First-principles data

PET-OMAD-S (machine-learned potential) run on Sb4Se3Te3 (P-1), neutral Te-on-Sb antisite defect (next to 2 Se and 4 Te), relative to the pure elements, supercell of 30 atoms finished: E_form = 0.61 eV
PET-OMat-S (machine-learned potential) run on Li8SbAsV2O12 (C2) (remark: not the ground state) finished: Hill shear modulus = 48.66 GPa, Young's modulus E in the Hill approximation = 124.5 GPa, maximum zone-centre vibrational frequency of the computational cell = 636.7 cm^-1, energy relative to the composition-weighted average of Li4SbVO6 and Li4AsVO6 in their C2 forms = -0.344 meV per atom, Hill-averaged Poisson ratio = 0.279, isotropic aggregate V_P = 6.279 km s⁻¹
GGA-PBEsol run on scheelite zirconium germanate, (001) surface, slab thickness = 5.3 Å finished: ionization potential = 7.44 eV
r2SCAN meta-GGA run on WCoP (Pnma), (001) surface, slab thickness = 6.7 Å finished: density of states within about 0.2 eV of the Fermi energy = 0.553 states/eV per atom
PET-OMAD-S+D3(BJ) (machine-learned potential) run on Hg2CdZnI8 (I-42m) finished: mean atomic volume = 35.5 Å³ per atom
PET-OMat-S (machine-learned potential) run on In5As2Sb3 (R3m) finished: mean atomic volume = 33.7 Å³ per atom
RPBE run on NbVO5 (Cm), (010) surface, 7.4 Å film finished: CBM depth below vacuum = 4.71 eV
GGA-PBE run on GaInCu2Se4 (I-4), Si replacing Ga, 1 out of 4 finished: energy of substitution = 1.63 eV